First-principles data

Crystal, System, Functional, Remark, Electron affinity [eV]
PbSnCl₄, "nanosheet, lattice parameters set to PbSnBr₄ values", GGA-PBE, -, 4.4
Bi₂InSb₃S₉, nanosheet, revPBE, doubtful, 4.7
WTe2, sheet, rev-vdW-DF2, -, 3.8
In2GaS3, sheet, GGA-PBEsol, -, 4.3
WMo₂S₄TeSe, nanosheet, GGA-PBEsol, doubtful, 3.6
ordered Hf₀.₅Zr₀.₅O₂, "nanosheet, in-plane uniaxial ε = -1%, ⊥ shortest lattice translation", PW91, -, 3.7
NbOBrI, "nanosheet, biaxial strain ε∥ = -1.5%", GGA-PBEsol, -, 4.5
Au₂SO₄ (gold(I) sulfate), nanosheet, HSE03, -, 3.6
W2MoS4Se2, "sheet, +1.5% biaxial strain in its plane", GGA-PBEsol, doubtful, 4.3
InS (indium monosulfide), nanosheet, LDA, -, 4.0
WO2, sheet, r²SCAN+SOC, -, 5.1
PbMgO₂, nanosheet, r²SCAN+rVV10, -, 1.9
GeS (germanium monosulfide), nanosheet, LDA, -, 3.5
LaLuGeI₂, "nanosheet, biaxial strain ε∥ = -1.2%", GGA-PBEsol, doubtful, 4.4
WSeTe, "sheet, +4.5% biaxial strain in its plane", HSE, doubtful, 3.8
ordered W₀.₅Mo₀.₅Te₂, "nanosheet, +1.5% in-plane uniaxial strain perpendicular to the shortest lattice vector, other dimensions fixed", GGA-PBE, -, 3.7
BiSbSTe₂, nanosheet, GGA-PBE, doubtful, 5.0
BiTeI (bismuth telluride iodide), nanosheet, GGA-PBEsol, doubtful, 4.1
Mg₂SnBr₆, "nanosheet, biaxial strain ε∥ = -1.6%", r²SCAN+rVV10, -, 3.3
SbI3, "sheet, +0.8% biaxial strain in its plane", LDA, -, 3.9
W₂Mo₂S₅Se₃, "nanosheet, in-plane uniaxial ε = +1.2%, ⊥ shortest lattice translation", r²SCAN, doubtful, 3.9
SnScSbTe4, sheet, GGA-PBE, doubtful, 3.9
Mo₃SSe₃Te₂, "nanosheet, biaxial strain ε∥ = +1%", HSE06@PBE, doubtful, 3.5
Ge₂PBr, nanosheet, GGA-PBEsol, -, 4.3
GeCrTe₃, nanosheet, HSE03, -, 4.4
In₄TeSeS₂, "nanosheet, in-plane uniaxial ε = -1%, ⊥ shortest lattice translation", r²SCAN, doubtful, 4.3
V₂O₅ (vanadia), "nanosheet, +3% uniaxial strain along the shortest lattice vector, other dimensions fixed", r²SCAN, -, 6.6
CrOBr (chromium oxybromide), "nanosheet, biaxial strain ε∥ = +3%", PBE+U, -, 5.3
TiPtSe₄, "nanosheet, lattice parameters set to SnPtSe₄ values", HSE03, -, 5.2
GaCl₃ (gallium(III) chloride), nanosheet, revPBE, -, 3.7
PtSSe, "sheet, -0.8% biaxial strain in its plane", MS2, doubtful, 4.0
HfMoS4, sheet, r²SCAN, "doubtful: the k-points may have missed a band edge, or a crossing of bands", 6.3